Computed values

## amorphous InGaZnO4 surface with 6.9 OH groups per nm², band of the N-H stretch of hydrogen-bonded NH bonded to C and Si (one mode per cell) at the reacting site before the step O-SiH2(NHtBu)* + H2O → O-SiH2(OH)* + tBuNH2 (earlier: SiH2(NHtBu)2 binds at O-H and loses NHtBu as tBuNH2), 1.2 nm² surface cell
PBEsol results
remark: one small patch, and a learned potential made the glass
mean length of the stretching bonds: 1.038 Å

## bilayer of GaSe-type Ga2SSe (S-Ga-Ga-Se from the bottom) on GaS in AbbA CbbC stacking, sites labeled bottom to top, uppercase for anions and lowercase for cations, strained to the same lattice parameter
LDA results
remark: not checked against measurements
valence band maximum relative to the vacuum above: -5.779 eV
conduction band minimum relative to the vacuum above: -3.936 eV

## a-HfO2 (6.7 F/nm²), surface Hf atom (bonded to 3 O and 3 F, and to N of the adsorbate; 2.7 Å below the adsorbate-free surface's top heavy atom) beside intact adsorbed HNMe2, coverage 0.84 × 10¹⁴ cm⁻²
PBEsol ΔSCF on r²SCAN+rVV10 geometries results
remark: its lab check passed, but had no case like this; one small patch, and a learned potential made the glass; the surface is metastable, as it has a lower form; its calibration, in a metal, may not carry over; a bond of the surface opens; less sure for a transition metal in a compound
core-level Hf 4f7/2 binding energy (from the vacuum level of the adsorbate-free surface, calibrated to one measured line): 22.08 eV

## ordered Hf0.5Zr0.5O2 [Pc, #7], interstitial hydrogen atom complexed with a tungsten-on-hafnium substitution, polar orthorhombic phase, Hf and Zr in alternate (001) planes, charge 0, C1 symmetry, local vibrational mode: the highest of 3, mainly a stretch of W-H
PBEsol at r²SCAN's lattice results
harmonic wavenumber: 1941 cm-1

## c-Si, substitutional sulfur dopant, charge +1, spin 1/2, about Td symmetry, nucleus: Si with 4 Si at 2.36 to 2.37 Å, 5.87 Å from the atom with the most spin, mean of 12 alike
PBEsol on HSE06 geometries results
remark: the isotropic part lacks core polarization
isotropic ²⁹Si hyperfine coupling a: -13.5 MHz
axial ²⁹Si hyperfine coupling b (A∥ = a + 2b): -0.38 MHz

## PtAl [P213, #198], disorder due to antisite defects, degree of long-range order η = 0.00, 1 for perfect order, 0 for a random alloy, no lattice vibrations, isotropic average
PBEsol + Kubo-Greenwood results
remark: not checked against measurements; the lattice partly rebuilt itself on relaxing; a cell changed shape, which a film might not allow; not fully relaxed
residual resistivity: 133 μΩ cm

## the aqueous cleavage of the Si-N bond of Si(OSiH3)3-NHSiH3 (a cluster model of silicon oxynitride) by H2F3⁻, 3 further explicit waters, etchant at 1 mol/L, associative path
PBE0-D3(BJ)/SMD//B3LYP-D4 results
remark: this method missed its lab check
Gibbs energy of the reactant complex relative to the separated reactants (25 °C): 27.2 kJ/mol
Gibbs energy of the first transition state relative to the separated reactants (Si-F forms and 2 H transfers, 25 °C): 60.0 kJ/mol
Gibbs energy of the first intermediate relative to the separated reactants (adduct, 25 °C): 36.9 kJ/mol
Gibbs energy of the second transition state relative to the separated reactants (H transfer, 25 °C): 47.9 kJ/mol
Gibbs energy of the second intermediate relative to the separated reactants (adduct, 25 °C): 11.7 kJ/mol
Gibbs energy of the third transition state relative to the separated reactants (Si-N breaks, 25 °C): 28.1 kJ/mol

## (010)-oriented β-Ga2O3 with a hydroxylated surface, 5.8 terminal and 5.8 bridge-bonded OH per nm², reaction O-H* + GaBr3 → O-GaBr2* + HBr (first ligand exchange), 1.37 nm² supercell
r²SCAN+rVV10 results
remark: the saddle may be that of another motion
zero-point correction to the activation barrier (from an intermediate): -0.13 eV
zero-point correction to the transition-state energy (relative to the separated reactants): -0.12 eV

## wurtzite GaN, tin-on-gallium substitution complexed with a manganese-on-gallium substitution, charge +1, spin 2, about C1 symmetry, nucleus: Ga with 4 N at 1.94 to 1.95 Å, 3.18 Å from the atom with the most spin
PBEsol on HSE06 geometries results
remark: the sign means little, as η is near 1
quadrupole coupling eQVzz/h of ⁶⁹Ga: -4.27 MHz

## pristine bixbyite Y2O3(111) surface, reaction Y* + 3 Hacnac(g) → Y vacancy holding 3 H + Y(acnac)3(g) (acnac = 4-iminopent-2-en-2-olate) at a top Y atom (originally bonded to 5 O), 1.94 nm² supercell
r²SCAN+rVV10 results
remark: this method missed its lab check on which materials etch
overall reaction energy per atom removed: -0.62 eV

## ScAl [Pm-3m, #221], Ni impurity, rich limits from the elemental reference phases or the onset of spontaneous vacancy formation, neglecting secondary compound phases
PBEsol on r²SCAN geometries results
remark: the same calculation in r2SCAN missed its lab check; may not be converged with the cell's size; this route is in doubt
equilibrium activation energy of diffusion by Sc vacancies, from its most stable site (Sc-rich): 3.98 eV
equilibrium activation energy of diffusion by Sc vacancies, from its most stable site (Al-rich): 2.06 eV

## amorphous In-Ga-Zn-O (In:Ga:Zn = 5:1:3), In atom (bonded to 6 O; 2.62 Å from the defect) at two interstitial H from a split H2 (charge 0; as one H on metal and a hydroxyl; the metals nearest to either H are Zn at 1.7 Å, Zn at 2.0 Å, In at 2.5 Å, In at 2.6 Å and In at 2.6 Å)
HSE06 on r²SCAN geometries results
remark: such values missed their lab check, which had only other elements; a learned potential made the glass; the sign means little, as η is near 1
quadrupole coupling C_Q of ¹¹⁵In: -198 MHz